triclinic RbAl(SeO₄)₂ in P1̄
functional: HSE06
calculated minimum direct energy gap: 6.01 eV

rhombohedral Ca₂PoCl₂ in R3̄m
functional: rev-vdW-DF2
calculated minimum direct energy gap: 2.20 eV

RbSc2F7 in I4/mmm
functional: HSE06
calculated minimum direct energy gap: 7.90 eV

rhombohedral Mg₂CrRuO₆ in R3
functional: r2SCAN
calculated minimum direct energy gap: 0.80 eV

orthorhombic MgWTeO₆ in P2₁2₁2
functional: PBE
calculated minimum direct energy gap: 3.57 eV

trigonal Cs₂PbSnBi₂ in P3m1
functional: HSE06
calculated minimum direct energy gap: 0.44 eV
ρ: 6.23 g/cm3

orthorhombic Cs₄BiH in Cmc2₁
functional: HSE06
calculated minimum direct energy gap: 1.30 eV

trigonal ZrSeS in P3̄m1
functional: HSE06
calculated minimum direct energy gap: 2.01 eV